hexagonal La2O3 (P-3m1), interstitial O next to interstitial O, charge -1, spin 1/2, about C1 symmetry, nucleus: La with 7 O at 2.32 to 2.78 Å, 4.81 Å from the atom with the most spin by r2SCAN on HSE06 geometries (remark: this charge is never the stable one; the isotropic part lacks core polarization) => isotropic ¹³⁹La hyperfine coupling a 54.1 MHz, axial ¹³⁹La hyperfine coupling b (A∥ = a + 2b) 8.86 MHz